Relaxed structures from a DFT study of these cases:
- MoCl5 adsorbed on a full inhibitor layer of 1-octanethiol (bound by OctSH → C8H17S* + ½ H2; 6.1 per nm²) on bare W(110)
- the reaction [C8H17S]* + MoCl5 → Cl* + [C8H17S]MoCl4 at a full inhibitor layer of 1-octanethiol (bound by OctSH → C8H17S* + ½ H2; 6.1 per nm²) on bare W(110)
- the reaction MoCl5 → MoCl4* + Cl* at a full inhibitor layer of 1-octanethiol (bound by OctSH → C8H17S* + ½ H2; 6.1 per nm²) on bare W(110)
- MoCl5 adsorbed on a full inhibitor layer of 1-octanethiol (bound by OctSH → C8H17S* + ½ H2; 6.1 per nm²), less one molecule per cell, on bare W(110)
- the reaction MoCl5 → MoCl5* (between the inhibitors) at a full inhibitor layer of 1-octanethiol (bound by OctSH → C8H17S* + ½ H2; 6.1 per nm²), less one molecule per cell, on bare W(110)
- the reaction [C8H17S]* + MoCl5 → Cl* + [C8H17S]MoCl4* at a full inhibitor layer of 1-octanethiol (bound by OctSH → C8H17S* + ½ H2; 6.1 per nm²), less one molecule per cell, on bare W(110)

They can include metastable forms and reference structures, such as a clean host or a free molecule. Learned potentials proposed many of the starting structures, and made any amorphous part.

A slab (C64Cl5H136MoS8W84, net moment 1.6 μB), relaxed in r2SCAN+rVV10 with the first 42 atoms held:
298
Lattice="12.9382 0 0 -5.9863 11.47 0 0 0 37.5" pbc="T T F"
W 3.862 0.273 6
W 11.586 0.819 6
W 6.373 1.365 6
W 1.159 1.912 6
W 8.883 2.458 6
W 3.669 3.004 6
W -1.545 3.55 6
W 6.179 4.096 6
W 0.965 4.643 6
W 8.69 5.189 6
W 3.476 5.735 6
W -1.738 6.281 6
W 5.986 6.827 6
W 0.772 7.374 6
W 8.497 7.92 6
W 3.283 8.466 6
W -1.931 9.012 6
W 5.793 9.558 6
W 0.579 10.104 6
W -4.635 10.651 6
W 3.09 11.197 6
W 0 0 8.235
W 7.724 0.546 8.235
W 2.51 1.092 8.235
W 10.235 1.639 8.235
W 5.021 2.185 8.235
W -0.193 2.731 8.235
W 7.531 3.277 8.235
W 2.317 3.823 8.235
W 10.042 4.37 8.235
W 4.828 4.916 8.235
W -0.386 5.462 8.235
W 7.338 6.008 8.235
W 2.124 6.554 8.235
W -3.09 7.101 8.235
W 4.635 7.647 8.235
W -0.579 8.193 8.235
W 7.145 8.739 8.235
W 1.931 9.285 8.235
W -3.283 9.832 8.235
W 4.441 10.378 8.235
W -0.772 10.924 8.235
W 1.151 1.924 10.448
W 6.167 4.095 10.449
W 3.866 0.275 10.464
W 11.594 0.809 10.45
W 6.383 1.371 10.496
W 8.888 2.466 10.481
W 3.679 3 10.451
W -1.559 3.541 10.493
W 0.966 4.649 10.467
W 8.693 5.183 10.498
W 3.471 5.747 10.455
W -1.733 6.294 10.471
W 5.992 6.829 10.451
W 0.783 7.378 10.472
W 8.496 7.916 10.484
W 3.285 8.469 10.47
W -1.929 8.997 10.5
W 5.789 9.565 10.462
W 0.575 10.108 10.453
W -4.617 10.65 10.459
W 3.088 11.207 10.497
W 0.016 0.018 12.633
W 7.684 0.481 12.619
W 2.512 1.111 12.649
W -0.183 2.732 12.622
W 2.339 3.83 12.63
W 10.087 4.452 12.647
W 4.822 4.933 12.637
W 7.319 5.997 12.611
W 2.137 6.558 12.639
W 4.635 7.651 12.645
W 7.147 8.76 12.648
W -3.298 9.867 12.628
W 5.023 2.173 12.654
W -0.35 5.461 12.658
W -0.553 8.183 12.671
W 1.942 9.301 12.678
W 4.434 10.382 12.653
W -0.766 10.95 12.675
W 10.268 1.635 12.757
W 7.503 3.303 12.758
W -3.094 7.129 12.809
S 9.202 2.993 14.434
S 11.412 0.22 14.505
S 5.71 3.653 14.505
S 0.763 4.129 14.463
S 7.918 7.383 14.492
S 3.042 8.001 14.476
S -2.521 11.348 14.492
S -1.767 7.982 14.739
H -0.85 5.935 15.714
H 0.665 2.104 15.763
H 5.387 9.698 15.844
H 3.954 2.755 15.86
H 2.989 6.029 15.85
H 6.134 6.638 15.903
H 1.452 6.931 15.938
H -4.431 11.011 15.875
C 5.028 2.844 16.048
H -0.76 3.14 16.036
C 0.332 3.124 15.98
H -2.576 6.143 16.034
C -1.609 6.656 16.023
C 2.541 7.017 15.993
H -3.299 9.639 16.014
H 3.881 10.619 16.026
C -3.387 10.726 16.036
C 4.972 10.693 16.025
H 9.233 1.324 16.121
H 5.457 1.839 16.085
H 7.697 2.209 16.094
C 8.782 2.317 16.119
H 7.595 5.647 16.104
C 7.217 6.672 16.057
H 2.072 3.674 17.119
C 0.98 3.707 17.22
H 8.807 4.152 17.248
H 4.869 4.651 17.201
H 4.096 7.849 17.219
H 7.238 8.514 17.169
H 6.615 11.369 17.228
H 3.054 0.937 17.296
H 11.186 0.924 17.322
C 9.243 3.148 17.294
H 10.33 3.281 17.267
C 5.352 3.668 17.278
H 6.43 3.864 17.316
H 0.714 4.767 17.306
C 7.627 7.492 17.263
H 8.72 7.583 17.288
C 3.01 7.697 17.263
H 2.559 8.695 17.329
H -1.701 11.152 17.291
C -2.785 11.321 17.29
C 5.52 11.346 17.277
C -1.31 7.313 17.361
H -0.264 7.643 17.388
H -1.907 8.229 17.451
H 0.884 1.929 18.445
H -0.551 2.929 18.516
C 0.546 2.973 18.486
H -1.059 5.478 18.486
H 3.126 5.904 18.462
H -2.679 6.141 18.533
H 1.575 6.714 18.539
C 2.657 6.896 18.515
H 5.419 9.585 18.521
C 5.072 10.626 18.545
H -4.48 10.805 18.526
H 9.256 1.442 18.608
H 5.371 1.97 18.602
H 7.742 2.32 18.6
C 8.831 2.453 18.591
H 3.841 2.813 18.557
C 4.925 2.972 18.567
H 7.5 5.822 18.611
C -1.616 6.421 18.557
H 6.048 6.798 18.562
C 7.144 6.86 18.564
H -3.183 9.634 18.571
H 3.975 10.574 18.567
C -3.387 10.712 18.554
H 2.841 0.943 19.845
H 11.232 0.881 19.822
C 9.257 3.195 19.849
H 10.345 3.336 19.843
C 1.045 3.631 19.766
H 2.143 3.653 19.77
C 5.317 3.744 19.821
H 6.399 3.929 19.812
H 8.826 4.205 19.845
H 0.729 4.682 19.779
H 4.846 4.736 19.805
C 3.078 7.595 19.803
C 7.615 7.6 19.809
H 8.71 7.675 19.794
H 4.163 7.767 19.786
H 2.619 8.591 19.841
H 7.245 8.633 19.791
H -1.759 11.343 19.816
C 5.573 11.303 19.814
H 6.67 11.338 19.799
C -2.857 11.353 19.83
C -1.304 7.104 19.882
H -0.23 7.326 19.935
H -1.809 8.078 19.913
H 0.864 1.89 21.022
H -0.559 2.905 20.998
C 0.539 2.938 21.022
H -1.25 5.289 21.034
H 3.151 5.819 21.024
H 9.275 1.459 21.122
H 5.407 2.025 21.114
H 7.753 2.326 21.122
C 8.842 2.468 21.122
H 3.858 2.834 21.116
C 4.94 3.019 21.106
H 7.546 5.882 21.098
H -2.8 6.1 21.054
C -1.717 6.281 21.092
H 1.623 6.667 21.089
C 2.709 6.824 21.064
H 6.079 6.833 21.107
C 7.174 6.916 21.096
H 5.433 9.569 21.081
H -2.972 9.651 21.147
H -4.445 10.591 21.069
H 4.01 10.587 21.114
C 5.108 10.617 21.091
C -3.351 10.68 21.104
H 2.627 0.976 22.324
C 0.988 3.609 22.313
H 0.675 4.661 22.311
C 3.145 7.518 22.348
H 4.236 7.648 22.339
H 6.721 11.345 22.31
H 4.127 0.075 22.401
H 11.27 0.867 22.374
C 9.259 3.197 22.389
H 10.346 3.348 22.376
H 2.085 3.627 22.356
C 5.332 3.774 22.369
H 6.415 3.949 22.373
H 8.824 4.206 22.386
H 4.871 4.77 22.357
C -1.361 6.924 22.425
C 7.642 7.618 22.362
H 8.736 7.705 22.354
H 2.724 8.531 22.383
H 7.262 8.648 22.373
C 5.625 11.294 22.352
C -2.95 11.427 22.369
H -0.277 7.093 22.477
H -1.816 7.921 22.494
H 0.735 1.862 23.533
H -0.653 2.914 23.512
H -1.376 5.073 23.505
H 3.091 5.728 23.542
H 3.853 2.848 23.622
C 0.443 2.917 23.555
C 4.93 3.047 23.647
H -2.892 5.937 23.554
H 7.594 5.874 23.613
C -1.805 6.075 23.608
H 1.643 6.703 23.647
C 2.737 6.764 23.607
H 6.108 6.79 23.615
C 7.199 6.897 23.629
H 5.53 9.547 23.597
H -4.486 10.508 23.558
C 5.2 10.593 23.634
H 9.295 1.467 23.668
H 5.411 2.061 23.671
H 7.775 2.319 23.675
C 8.861 2.472 23.667
H 4.106 10.558 23.689
C -3.422 10.756 23.652
H -2.899 9.801 23.78
Cl 0.114 9.881 24.377
H 2.249 1.102 24.794
C 2.785 0.155 24.88
C 9.283 3.212 24.928
C 0.904 3.56 24.854
H 1.994 3.556 24.933
C 5.28 3.822 24.909
H 0.575 4.599 24.917
H 4.809 4.808 24.91
C 3.256 7.413 24.882
H 4.35 7.432 24.9
C 7.636 7.597 24.908
C 5.749 11.263 24.886
H 6.84 11.312 24.865
H 3.844 0.389 25.006
H 11.358 0.815 24.978
H 10.37 3.33 24.972
H 6.359 3.97 24.994
H 8.847 4.215 24.967
C -1.434 6.665 24.957
H 8.723 7.692 24.956
H 2.913 8.447 24.967
H 7.216 8.604 24.971
H -0.352 6.784 25.058
H -1.87 7.655 25.092
H 0.507 3.031 25.722
H 8.969 2.671 25.821
H 4.95 3.292 25.803
H -1.779 6.035 25.778
H 2.919 6.876 25.77
H 7.312 7.046 25.793
H 5.45 10.726 25.786
H -3.532 11.128 25.791
Cl 2.545 11.246 26.012
Mo 0.447 10.342 26.584
Cl -1.638 9.437 27.137
Cl 5.804 0.877 27.379
Cl 1.459 8.835 27.898

A slab (C64Cl5H136MoS8W84, net moment 0.9 μB), relaxed in r2SCAN+rVV10 with the first 42 atoms held:
298
Lattice="12.9382 0 0 -5.9863 11.47 0 0 0 37.5" pbc="T T F"
W 3.862 0.273 6
W 11.586 0.819 6
W 6.373 1.365 6
W 1.159 1.912 6
W 8.883 2.458 6
W 3.669 3.004 6
W -1.545 3.55 6
W 6.179 4.096 6
W 0.965 4.643 6
W 8.69 5.189 6
W 3.476 5.735 6
W -1.738 6.281 6
W 5.986 6.827 6
W 0.772 7.374 6
W 8.497 7.92 6
W 3.283 8.466 6
W -1.931 9.012 6
W 5.793 9.558 6
W 0.579 10.104 6
W -4.635 10.651 6
W 3.09 11.197 6
W 0 0 8.235
W 7.724 0.546 8.235
W 2.51 1.092 8.235
W 10.235 1.639 8.235
W 5.021 2.185 8.235
W -0.193 2.731 8.235
W 7.531 3.277 8.235
W 2.317 3.823 8.235
W 10.042 4.37 8.235
W 4.828 4.916 8.235
W -0.386 5.462 8.235
W 7.338 6.008 8.235
W 2.124 6.554 8.235
W -3.09 7.101 8.235
W 4.635 7.647 8.235
W -0.579 8.193 8.235
W 7.145 8.739 8.235
W 1.931 9.285 8.235
W -3.283 9.832 8.235
W 4.441 10.378 8.235
W -0.772 10.924 8.235
W -1.535 3.552 10.441
W 0.76 7.392 10.429
W 3.313 8.46 10.434
W 3.851 0.253 10.48
W 11.57 0.819 10.451
W 6.373 1.361 10.484
W 1.156 1.904 10.482
W 8.877 2.466 10.468
W 3.68 3.027 10.48
W 6.2 4.094 10.502
W 0.968 4.645 10.474
W 8.684 5.165 10.467
W 3.479 5.724 10.451
W -1.726 6.3 10.466
W 5.99 6.81 10.502
W 8.493 7.925 10.473
W -1.917 9.018 10.485
W 5.788 9.586 10.475
W 0.566 10.101 10.474
W -4.635 10.648 10.469
W 3.09 11.197 10.474
W 2.108 6.574 12.53
W 2.558 1.193 12.628
W 10.252 1.65 12.587
W 4.986 2.147 12.635
W -0.219 2.738 12.626
W -0.392 5.434 12.645
W -3.098 7.05 12.579
W 4.646 7.649 12.608
W 1.99 9.293 12.572
W 7.7 0.556 12.687
W 2.273 3.816 12.71
W 10.06 4.374 12.651
W 7.353 6.077 12.743
W 7.106 8.717 12.662
W -3.294 9.819 12.69
W 4.453 10.402 12.723
W 12.933 0.007 12.754
W 7.525 3.315 12.758
W 4.838 4.906 12.781
W -0.766 10.962 12.766
W -0.476 8.176 12.863
S 3.536 6.158 14.406
S -2.355 8.266 14.446
S -4.231 11.28 14.388
S 11.302 0.54 14.518
S 5.709 3.414 14.513
S 0.539 4.087 14.513
S 8.77 4.532 14.654
S 7.515 7.612 14.734
Cl 3.313 9.317 14.731
Mo 0.958 10.072 14.874
Cl 7.868 0.794 15.117
Cl 0.521 7.714 15.192
Cl -1.147 11.092 15.228
H -1.677 6.523 15.895
H 5.398 7.874 15.916
H 0.184 2.208 15.979
H 9.661 2.71 15.986
H 3.981 2.784 16.024
H -1.197 3.325 15.974
H 1.853 5.725 15.972
C -0.111 3.255 16.067
C 2.921 5.818 16.149
H -3.378 6.972 16.14
C -2.36 7.358 16.076
H 5.424 10.238 16.133
C 5.062 2.882 16.176
C 8.894 3.463 16.174
C 6.356 7.412 16.15
H -4.04 9.879 16.245
C -4.424 10.897 16.183
H 3.868 11.08 16.17
C 4.945 11.218 16.18
H 5.478 1.883 16.314
H 7.939 2.951 16.268
H 6.21 6.335 16.262
H -5.503 10.858 16.31
H 3.313 4.836 16.402
H 2.944 7.864 16.856
H 3.291 0.367 17.073
H 1.839 1.359 17.124
H 5.069 4.817 17.149
H -0.974 8.638 17.134
C 2.209 0.332 17.216
C 3.205 6.864 17.207
C 5.427 3.801 17.323
C 0.413 3.909 17.331
H 1.507 3.858 17.337
H 0.154 4.974 17.319
H 8.11 7.878 17.31
C -1.962 8.195 17.27
C 11.292 0.506 17.429
H 10.845 1.503 17.405
H 6.513 3.878 17.408
C 9.167 4.3 17.409
H 10.187 4.703 17.385
H 8.5 5.173 17.412
H 4.266 6.867 17.448
C 7.026 8.018 17.384
H -2.656 9.032 17.387
H 6.869 9.1 17.389
Cl 1.284 10.059 17.37
H 12.369 0.649 17.524
H 1.336 6.655 18.257
H -1.304 6.502 18.438
H 3.762 3.159 18.534
C 2.407 6.567 18.477
C -1.977 7.363 18.55
H 3.669 11.118 18.533
H 0.169 2.214 18.639
H -1.205 3.297 18.623
C -0.11 3.271 18.616
C 4.851 3.271 18.634
H -3.796 10.185 18.634
H 5.129 10.159 18.582
C -4.098 11.237 18.602
C 4.759 11.193 18.627
H 9.595 2.617 18.696
H 7.925 3.102 18.705
C 8.947 3.5 18.693
H 6.772 6.368 18.74
H -2.978 6.942 18.706
C 6.567 7.446 18.715
H -5.184 11.227 18.749
H 5.241 2.261 18.813
H 2.581 5.525 18.774
H 5.484 7.55 18.811
H 2.417 8.5 19.432
H 3.631 0.454 19.67
H 4.714 5.149 19.691
C 2.753 7.48 19.651
H -0.514 8.465 19.685
C 2.539 0.492 19.772
H 2.265 1.555 19.757
C 5.16 4.157 19.835
H 3.841 7.532 19.767
H 8.31 8.067 19.833
C -1.567 8.17 19.777
H -2.135 9.109 19.797
C 0.419 3.941 19.877
H 1.516 3.936 19.858
H 6.243 4.321 19.895
H 0.128 4.998 19.883
H 8.594 5.237 19.915
C 7.216 8.124 19.914
H 6.969 9.193 19.902
C 11.118 0.331 19.968
H 10.773 1.37 20.009
C 9.19 4.315 19.955
H 10.237 4.644 19.984
H 12.209 0.384 20.058
H 1.069 6.952 20.894
C 2.164 6.979 20.963
H 3.582 3.411 21.091
C 4.669 3.556 21.145
H 2.477 5.937 21.113
H -1.244 6.474 21.069
H -2.863 7.127 21.136
C -1.806 7.418 21.079
H 4.891 9.989 21.108
H -3.61 10.275 21.095
H 3.478 11.026 21.108
C -3.868 11.342 21.1
H 0.275 2.223 21.165
H 9.404 2.607 21.249
H -1.152 3.234 21.172
C -0.056 3.269 21.159
H 7.794 3.289 21.235
C 8.858 3.559 21.235
C 6.761 7.513 21.23
C 4.574 11.04 21.161
H -4.962 11.373 21.178
H 5.097 2.552 21.261
H 7.058 6.457 21.261
H 5.664 7.509 21.262
H 2.167 8.807 22.115
C 2.571 7.789 22.188
H 3.664 7.905 22.203
C 2.717 0.528 22.335
H 3.813 0.468 22.293
H 2.473 1.598 22.34
H 4.556 5.385 22.285
C -1.441 8.205 22.33
H -0.371 8.453 22.312
H -1.97 9.167 22.322
C 0.439 3.96 22.421
H 1.535 4.023 22.399
C 5.006 4.388 22.376
H 6.091 4.553 22.419
H 0.087 5 22.429
H 8.387 8.242 22.442
H 6.975 9.277 22.447
C 11.007 0.171 22.487
H 12.104 0.19 22.523
H 10.696 1.222 22.533
C 9.187 4.345 22.497
H 10.259 4.581 22.509
H 8.673 5.315 22.468
C 7.29 8.225 22.466
H 2.532 6.125 23.54
H 1.033 7.014 23.472
C 2.12 7.14 23.491
H 3.461 3.571 23.62
H -1.26 6.488 23.609
H -2.844 7.217 23.62
C -1.775 7.456 23.614
H -3.538 10.289 23.609
C -3.766 11.36 23.627
H 0.38 2.236 23.703
H 4.987 2.732 23.743
H -1.093 3.176 23.709
C 0 3.265 23.703
C 4.544 3.732 23.67
H 4.823 9.859 23.665
H 3.4 10.876 23.671
C 4.495 10.904 23.709
H -4.86 11.425 23.658
H 9.298 2.631 23.785
H 7.736 3.417 23.784
C 8.815 3.615 23.781
H 7.132 6.525 23.766
H 5.72 7.55 23.762
C 6.817 7.575 23.758
C 2.524 7.916 24.736
H 2.108 8.927 24.723
H 3.611 8.015 24.806
H 3.896 0.449 24.884
C 2.806 0.522 24.881
H 2.548 1.583 24.943
C 4.885 4.537 24.917
H 4.437 5.533 24.877
C -1.411 8.224 24.876
H -0.34 8.44 24.91
H -1.939 9.18 24.921
C 10.937 0.063 25.019
C 0.462 3.986 24.962
H 1.553 4.069 24.992
C 9.205 4.385 25.035
H 5.965 4.668 25.017
H 0.06 5.002 25.004
C 7.322 8.275 25.011
H 8.415 8.275 25.048
H 6.994 9.317 25.036
H 12.029 0.105 25.076
H 10.57 1.089 25.111
H 10.284 4.561 25.066
H 8.716 5.363 25.066
H 2.175 7.422 25.645
H 2.436 0.035 25.785
H 4.524 4.044 25.822
H -1.666 7.661 25.777
H 0.143 3.462 25.865
H 8.928 3.846 25.943
H 6.958 7.788 25.918
H 4.593 10.97 25.883

A slab (C64Cl5H136MoS8W84, net moment 0.9 μB), relaxed in r2SCAN+rVV10 with the first 42 atoms held:
298
Lattice="12.9382 0 0 -5.9863 11.47 0 0 0 37.5" pbc="T T F"
W 3.862 0.273 6
W 11.586 0.819 6
W 6.373 1.365 6
W 1.159 1.912 6
W 8.883 2.458 6
W 3.669 3.004 6
W -1.545 3.55 6
W 6.179 4.096 6
W 0.965 4.643 6
W 8.69 5.189 6
W 3.476 5.735 6
W -1.738 6.281 6
W 5.986 6.827 6
W 0.772 7.374 6
W 8.497 7.92 6
W 3.283 8.466 6
W -1.931 9.012 6
W 5.793 9.558 6
W 0.579 10.104 6
W -4.635 10.651 6
W 3.09 11.197 6
W 0 0 8.235
W 7.724 0.546 8.235
W 2.51 1.092 8.235
W 10.235 1.639 8.235
W 5.021 2.185 8.235
W -0.193 2.731 8.235
W 7.531 3.277 8.235
W 2.317 3.823 8.235
W 10.042 4.37 8.235
W 4.828 4.916 8.235
W -0.386 5.462 8.235
W 7.338 6.008 8.235
W 2.124 6.554 8.235
W -3.09 7.101 8.235
W 4.635 7.647 8.235
W -0.579 8.193 8.235
W 7.145 8.739 8.235
W 1.931 9.285 8.235
W -3.283 9.832 8.235
W 4.441 10.378 8.235
W -0.772 10.924 8.235
W -1.534 3.552 10.441
W 0.761 7.392 10.429
W 3.313 8.46 10.434
W 3.852 0.253 10.48
W 11.571 0.819 10.451
W 6.373 1.361 10.483
W 1.156 1.904 10.481
W 8.878 2.466 10.468
W 3.681 3.028 10.48
W 6.2 4.095 10.501
W 0.968 4.645 10.474
W 8.684 5.165 10.468
W 3.479 5.725 10.452
W -1.726 6.3 10.466
W 5.989 6.81 10.503
W 8.493 7.925 10.474
W -1.916 9.018 10.484
W 5.788 9.586 10.475
W 0.567 10.102 10.475
W -4.634 10.648 10.468
W 3.091 11.197 10.475
W 2.107 6.575 12.532
W 2.56 1.196 12.629
W 10.253 1.65 12.586
W 4.988 2.147 12.635
W -0.219 2.738 12.626
W 10.062 4.374 12.648
W -0.394 5.435 12.645
W -3.098 7.051 12.578
W 4.645 7.65 12.61
W 1.99 9.294 12.573
W 7.701 0.556 12.687
W 2.274 3.817 12.709
W 7.355 6.078 12.749
W 7.105 8.717 12.662
W -3.294 9.82 12.691
W 4.456 10.402 12.723
W -0.002 0.006 12.754
W 7.523 3.314 12.753
W 4.839 4.905 12.781
W -0.765 10.962 12.767
W -0.474 8.175 12.862
S 3.537 6.158 14.406
S -2.353 8.267 14.444
S -4.227 11.284 14.389
S 11.304 0.541 14.516
S 5.708 3.414 14.514
S 0.537 4.089 14.512
S 8.763 4.534 14.644
S 7.513 7.617 14.736
Cl 3.317 9.316 14.73
Mo 0.96 10.07 14.875
Cl 7.87 0.792 15.118
Cl 0.521 7.712 15.193
Cl -1.143 11.093 15.23
H -1.678 6.527 15.895
H 5.399 7.887 15.926
H 0.178 2.215 15.981
H 9.649 2.721 15.989
H 3.977 2.778 16.019
H -1.203 3.33 15.97
H 1.849 5.731 15.97
C -0.117 3.262 16.066
C 2.917 5.811 16.148
H -3.379 6.976 16.137
C -2.361 7.361 16.075
H 5.436 10.241 16.133
C 5.057 2.879 16.174
C 8.879 3.473 16.172
C 6.356 7.42 16.154
C -4.422 10.91 16.186
H 3.874 11.075 16.167
C 4.95 11.219 16.178
H 5.475 1.881 16.314
H 7.925 2.96 16.261
H 6.205 6.343 16.267
H -4.04 9.892 16.253
H -5.501 10.875 16.312
H 3.299 4.823 16.394
H 2.977 7.854 16.859
H 3.294 0.38 17.075
H 1.843 1.374 17.122
H 5.063 4.817 17.139
H -0.977 8.641 17.135
C 2.212 0.347 17.216
C 3.213 6.848 17.211
C 5.417 3.801 17.321
C 0.402 3.918 17.33
H 1.496 3.866 17.341
H 0.144 4.984 17.315
H 8.113 7.837 17.327
C -1.965 8.199 17.269
C 11.29 0.51 17.426
H 10.831 1.502 17.403
H 6.502 3.875 17.412
C 9.145 4.314 17.406
H 10.161 4.723 17.383
H 8.471 5.182 17.409
C 7.034 8.021 17.386
H -2.659 9.036 17.384
H 6.919 9.109 17.369
Cl 1.288 10.054 17.371
H 12.365 0.666 17.522
H 4.272 6.827 17.463
H 1.329 6.68 18.244
H -1.308 6.509 18.442
H 3.743 3.17 18.525
C 2.396 6.567 18.474
C -1.984 7.369 18.549
H 3.678 11.096 18.526
H 0.147 2.226 18.64
H -1.224 3.313 18.617
C -0.129 3.284 18.614
C 4.831 3.278 18.63
H -3.795 10.204 18.638
H 5.155 10.163 18.583
C 4.766 11.19 18.624
C -4.1 11.255 18.602
H 9.587 2.635 18.692
H 7.912 3.102 18.699
C 8.93 3.511 18.688
H -2.985 6.945 18.702
C 6.535 7.492 18.718
H -5.186 11.243 18.744
H 5.217 2.268 18.815
H 2.544 5.522 18.771
H 6.683 6.405 18.758
H 5.459 7.657 18.801
H 2.446 8.499 19.43
H 3.622 0.48 19.678
H 4.691 5.159 19.681
C 2.752 7.47 19.652
H -0.529 8.475 19.691
C 2.529 0.514 19.775
H 2.251 1.576 19.758
C 5.138 4.168 19.829
H 3.84 7.49 19.781
H 8.299 8.06 19.833
C -1.582 8.178 19.778
H -2.153 9.115 19.794
H 1.495 3.943 19.862
C 0.397 3.953 19.877
H 6.221 4.333 19.889
H 0.111 5.011 19.881
H 8.558 5.244 19.91
C 7.207 8.148 19.916
H 6.991 9.224 19.909
C 11.109 0.337 19.965
H 10.749 1.371 20.002
C 9.162 4.327 19.952
H 10.206 4.665 19.985
H 12.199 0.405 20.062
H 1.043 6.979 20.878
C 2.137 6.986 20.959
H 3.56 3.424 21.086
C 4.647 3.572 21.14
H 2.43 5.939 21.117
H -1.262 6.483 21.072
H -2.883 7.133 21.132
C -1.825 7.426 21.079
H 4.896 9.995 21.107
H -3.617 10.297 21.098
H 3.471 11.015 21.097
C -3.881 11.362 21.101
H 0.242 2.235 21.164
H 9.382 2.618 21.243
H -1.182 3.253 21.166
C -0.085 3.283 21.157
H 7.769 3.291 21.227
C 8.832 3.567 21.23
C 6.739 7.546 21.232
C 4.566 11.041 21.157
H -4.976 11.388 21.174
H 5.076 2.568 21.26
H 7.021 6.486 21.264
H 5.642 7.558 21.261
H 2.149 8.815 22.109
C 2.547 7.795 22.184
H 3.64 7.902 22.203
H 3.791 0.5 22.3
C 2.696 0.552 22.338
H 2.445 1.621 22.341
H 4.527 5.404 22.274
C -1.466 8.215 22.331
H -0.397 8.464 22.318
H -1.996 9.176 22.321
C 0.409 3.971 22.421
H 1.505 4.03 22.401
C 4.981 4.409 22.368
H 6.065 4.578 22.41
H 0.06 5.012 22.43
H 8.371 8.261 22.445
C 10.985 0.18 22.484
H 12.082 0.208 22.528
H 10.665 1.229 22.525
C 9.153 4.352 22.494
H 10.224 4.591 22.51
H 8.636 5.321 22.465
C 7.273 8.251 22.469
H 6.965 9.305 22.453
H 2.495 6.134 23.541
H 1 7.029 23.465
C 2.088 7.151 23.487
H 3.439 3.59 23.617
H -1.294 6.496 23.61
H -2.876 7.23 23.618
C -1.806 7.466 23.615
H -3.553 10.312 23.613
C -3.788 11.382 23.629
H 0.344 2.247 23.701
H 4.97 2.757 23.741
H -1.128 3.189 23.705
C -0.035 3.276 23.701
C 4.522 3.755 23.665
H 4.801 9.869 23.664
H 3.375 10.881 23.66
C 4.469 10.913 23.704
H -4.883 11.439 23.656
H 9.26 2.633 23.777
H 7.699 3.421 23.775
C 8.778 3.618 23.775
H 7.11 6.55 23.767
H 5.699 7.576 23.761
C 6.796 7.6 23.76
C 2.49 7.929 24.731
H 2.077 8.941 24.715
H 3.577 8.026 24.803
C 2.775 0.55 24.884
H 3.866 0.484 24.892
H 2.51 1.609 24.944
C 4.861 4.566 24.908
H 4.408 5.56 24.867
C -1.443 8.233 24.878
H -0.371 8.441 24.917
H -1.965 9.192 24.919
C 10.901 0.076 25.016
C 0.427 3.995 24.962
H 1.517 4.078 24.993
C 9.166 4.383 25.033
H 5.941 4.703 25.006
H 0.025 5.012 25.004
C 7.299 8.298 25.015
H 6.97 9.34 25.041
H 11.992 0.119 25.08
H 10.532 1.102 25.103
H 10.246 4.555 25.068
H 8.681 5.363 25.064
H 8.392 8.298 25.054
H 2.138 7.438 25.641
H 2.405 0.061 25.788
H 4.505 4.074 25.816
H -1.707 7.672 25.778
H 0.106 3.471 25.864
H 8.884 3.843 25.938
H 6.933 7.809 25.92
H 4.552 10.985 25.879
